Calculated properties

Compound	Symmetry	Case	Method	Remark	Result
amorphous phase of Ru60Ta15N25	-	quenched from the melt	GGA-PBEsol	its elements have begun to separate, so it may depend on the cell's size; a learned potential made the glass	density 12.0 g/cm3
Mo	Im-3m, no. 229	randomly placed W atoms on Mo sites, defect-to-lattice-site ratio 6.0:100	GGA-PBEsol	-	density 11.0 g/cm3; ΔV/V_0 vs. the defect-free crystal with equal site count (uncertainty ≥ 0.5 percentage points) 0.1 %
tetragonal (P42/nmc) HfO2 co-doped with 6.25 at.% Si and 6.25 at.% Sn (cation basis)	-	zero external stress, random alloy modelled by one Hf28Si2Sn2O64 SQS	r²SCAN+rVV10	the tetragonal cell is distorted, and is tetragonal only on average	density 9.905 g/cm3; effective polar phonon frequency ω_eff 240 cm-1
Cu	Fm-3m, no. 225	randomly placed Ti atoms on Cu sites, defect-to-lattice-site ratio 12.0:100	GGA-PBEsol	-	density 8.60 g/cm3; ΔV/V_0 vs. the defect-free crystal with equal site count (uncertainty ≥ 0.5 percentage points) 5.7 %
NiSi	Pnma, no. 62	randomly placed In atoms on Si sites, c = 3.1/100 per lattice site, or 6% relative to Si sites only	GGA-PBEsol	-	density 6.33 g/cm3; ΔV/V_0 vs. the defect-free crystal with equal site count (uncertainty ≥ 0.5 percentage points) 2.2 %
solid Fe(C20H28) (C20H28 has SMILES CC(C)(C)C([c-]1cccc1)C([c-]1cccc1)C(C)(C)C)	-	molecular lattice, primitive orthorhombic, sp. gr. Pbca, Z = 8	rev-vdW-DF2	-	density 1.364 g/cm3; shortest lattice parameter 8.530 angstrom; length of the second-longest crystallographic axis 15.269 angstrom; lattice constant along the longest cell axis 24.252 angstrom
solid Sm(hfac)3(C3H4N2)2 (C3H4N2 has SMILES c1cn[nH]c1)	-	molecular crystal, sp. gr. P21/c, Z(primitive) = 4	rev-vdW-DF2	-	density 2.032 g/cm3; lattice repeat distance along the unique axis 22.132 angstrom
NiAl	Pm-3m, no. 221	randomly placed Mo atoms on Ni sites, c = 11.8/100 per lattice site, or 24% relative to Ni sites only	GGA-PBEsol	-	density 6.23 g/cm3; ΔV/V_0 vs. the defect-free crystal with equal site count (uncertainty ≥ 0.5 percentage points) 7.8 %